Calculated properties

Calculations on Al1 Ga1 S3 (Cc) with LDA (remark: doubtful: it includes the strain energy of another functional's geometry) yield an E_form of -0.9 eV per atom. With PBE+D3(BJ), we obtain for ordered CdTe0.25S0.25Se0.5 (P3m1) (SL with (m, n) = (1, 1)) an E_form of -0.5 eV per atom. Calculations on Br6 Cd1 Cs2 Pb1 (P4/mmm) (SL with (m, n) = (1, 1)) with PBEsol+D3(BJ) (remark: doubtful: it includes the strain energy of another functional's geometry) yield an E_form of -1.5 eV per atom. With PET-OMAD-S (machine-learned potential), we obtain for tetragonal WSi2 (I4/mmm) an E_form of -0.4 eV per atom. As measured, it has a formation enthalpy of -92 kJ/mol (MoSi2-type, C11b, 298 K). With r2SCAN, we obtain for Hf1 N6 Nb2 Ta1 Zr2 (P3m1) (SL with (m, n) = (2, 2)) an E_form of -1.5 eV per atom. With PBEsol, we obtain for Bi1 Cu1 Pd1 Sn1 (P3m1) an E_form of -0.2 eV per atom. Calculations on Ge4S2TeSe (Pm) (1 + 1 superlattice) with r2SCAN (remark: doubtful: it includes the strain energy of another functional's geometry) yield an E_form of -0.1 eV per atom. Calculations on ordered Ta2Mo0.5W0.5Co (P4/mmm) (SL with (m, n) = (1, 1)) with revPBE (remark: doubtful: it includes the strain energy of another functional's geometry) yield an E_form of -0.1 eV per atom. Calculations on Si4 Ta1 Ti1 Zr2 (Pm) (SL with (m, n) = (2, 2)) with PBEsol yield an E_form of -0.8 eV per atom. Calculations on a freestanding sheet of S2 W1 with PET-MAD-S 1.6 (machine-learned potential) (remark: doubtful: it includes the strain energy of another functional's geometry) yield an E_form of -0.9 eV per atom. Calculations on S1 Se3 Sn1 Zr1 (P3m1) (SL with (m, n) = (1, 1)) with PBE+D3(BJ) yield an E_form of -0.9 eV per atom. With PET-OMat-S (machine-learned potential), we obtain for ordered NiSi0.25Ge0.75 (Pm) an E_form of -0.3 eV per atom.